Computed values

formula  space group  system  method  remark  result
AlGaN2(11-20) surface  P3m1  film thickness 7.9 Å  HSE06@PBE  -  ionization energy 6.59 eV
CaMgO8Ti4  Amm2  -  TPSS  doubtful: it includes the strain energy of another functional's geometry  formation energy from the elements -2.95 eV/atom
CoFe3NiPd(010) surface  Cm  film thickness 3.6 Å  EAM (force field)  -  surface energy γ 1.75 J m⁻²
MoTe4W  C2/m  -  PBE+D3(BJ)  -  average spacing between adjacent layers 6.850 Å
vacancy-ordered double perovskite cesium tin(IV) bromide  -  selenium dopant on a bromine site, doped with 16.7% selenium  HSE06 hybrid DFT  -  calculated width of the largest electronic gap close to E_F 1.923 eV; calculated highest occupied to lowest unoccupied eigenvalue gap 0.000 eV; total magnetization of the cell 1 Bohr magnetons; maximum site-projected spin moment 0.541 Bohr magnetons
Hf2Se12Sn3Zr  -  2D form  revPBE  -  density of states within about 0.4 eV of the Fermi energy 0.203 states/eV per atom
TiSi (titanium monosilicide)  Cmmm  (100) slab, film thickness 9.1 Å  LDA (VWN)  -  density of states within about 0.2 eV of the Fermi energy 0.843 states/eV per atom
AuNi2Sn(110) surface  Fm-3m  film thickness 6.5 Å  GGA-PBE  doubtful: it includes the strain energy of another functional's geometry  surface energy γ 0.94 J m⁻²
B1 indium(III) phosphide(001) surface  -  film thickness 10.9 Å  GGA-PBEsol  -  average nearest-neighbor distance ⟨d_NN⟩ 2.682 Å; z_max − z_min of the slab's atomic positions 8.290 Å; smallest interatomic separation 2.677 Å
Cl2NbS2  C2/m  2D form, 1L  r2SCAN meta-GGA  -  ionization energy 5.88 eV
Mg4ZnO5  Immm  -  MACE-MPA-0 (machine-learned potential)  without LO-TO splitting  highest-frequency Γ mode without LO–TO splitting 564 cm^-1
C3Si8Sn  Cm  -  GGA-PBE  -  calculated band gap E_g 0.41 eV